Benchmark for SrLa2Cu2O6 (I4/mmm)

Lattice constant a: lab: 3.865 Å (tetragonal) | calculated: DFT (PBEsol) 3.823 Å
Lattice constant c: lab: 19.89 Å (tetragonal); 19.941 Å; 19.94 Å (tetragonal) | calculated: DFT (PBEsol) 19.69 Å